Computed values

Calculations on the aqueous reaction H14N6Si4 (SMILES N[Si]1(N)N[SiH2]N[SiH2]N[SiH2]N1) + H3PO4 → Si(NH2)2(OP(O)(OH)2)(NHSiH2NHSiH2NHSiH2NH2) (in pure water, 1 M undissociated molecules, continuum solvation only) with r2SCAN-D4/SMD//B3LYP-D4 (remark: checked against only a few measurements) yield a Gibbs energy of reaction at 25 °C of -63.6 kJ/mol.
Calculations on the aq. reaction producing CH₄ + SiF(OH)₂(CH₃) from Si(OH)₂(CH₃)₂ + HF (in pure water, 1 M undissociated molecules, continuum solvation only) with ωB97M-V/C-PCM//B3LYP-D4 (remark: checked against only a few measurements) yield a Gibbs energy of reaction at 25 °C of -150.0 kJ/mol.
With r2SCAN-D4/SMD//B3LYP-D4, we obtain for the aqueous reaction H14N6Si4 (SMILES N[Si]1(N)N[SiH2]N[SiH2]N[SiH2]N1) + H2O → Si(OH)(NH2)2(NHSiH2NHSiH2NHSiH2NH2) (in pure water, 1 M undissociated molecules, continuum solvation only) (remark: checked against only a few measurements) a Gibbs energy of reaction at 25 °C of -25.4 kJ/mol.
With r2SCAN-D4/SMD//B3LYP-D4, we obtain for the aqueous reaction HOCl + H16Si10 (SMILES [SiH2]1[SiH]2[SiH2][SiH]3[SiH2][SiH]1[SiH2][SiH]([SiH2]2)[SiH2]3) → HCl + H16OSi10 (SMILES O1[SiH2][SiH]2[SiH2][SiH]3[SiH2][SiH]1[SiH2][SiH]([SiH2]2)[SiH2]3) (in pure water, 1 M undissociated molecules, continuum solvation only) (remark: checked against only a few measurements) a Gibbs energy of reaction at 25 °C of -371.3 kJ/mol.
With ωB97M-V/SMD//B3LYP-D4, we obtain for the reaction SiF₃(N(CH₃)(SiH₃)) + HF = SiH₃(NHCH₃) + SiF₄ (aqueous, as written) (in pure water, 1 M undissociated molecules, continuum solvation only) (remark: checked against only a few measurements; the continuum hydrates HF too weakly) a Gibbs energy of reaction at 25 °C of -46.4 kJ/mol and an electronic energy of reaction of -39.8 kJ/mol.
Calculations on the aqueous reaction Si(OH)2(NHSiH3)(OP(O)(OH)2) + H2O2 → SiH3(NH2) + Si(OH)2(OOH)(OP(O)(OH)2) (in pure water, 1 M undissociated molecules, continuum solvation only) with LC-ωPBE-D3(BJ)/SMD//B3LYP-D4 (remark: checked against only a few measurements) yield a Gibbs energy of reaction at 25 °C of -3.0 kJ/mol.
With PBE0-D3(BJ)/SMD//B3LYP-D4, we obtain for the aqueous reaction H2O2 + H10O7Si5 (SMILES O[Si]1(O)O[SiH2]O[SiH2]O[SiH2]O[SiH2]O1) → Si(OH)2(OOH)(OSiH2OSiH2OSiH2OSiH2OH) (in pure water, 1 M undissociated molecules, continuum solvation only) (remark: checked against only a few measurements) a Gibbs energy of reaction at 25 °C of 48.1 kJ/mol.
Calculations on the aqueous reaction HOCl + H16Si10 (SMILES [SiH2]1[SiH]2[SiH2][SiH]3[SiH2][SiH]1[SiH2][SiH]([SiH2]2)[SiH2]3) → HCl + H16OSi10 (SMILES O[SiH]1[SiH]2[SiH2][SiH]3[SiH2][SiH]([SiH2]2)[SiH2][SiH]1[SiH2]3) (in pure water, 1 M undissociated molecules, continuum solvation only) with ωB97M-V/SMD//B3LYP-D4 (remark: checked against only a few measurements) yield a Gibbs energy of reaction at 25 °C of -316.7 kJ/mol and an electronic energy of reaction of -324.5 kJ/mol.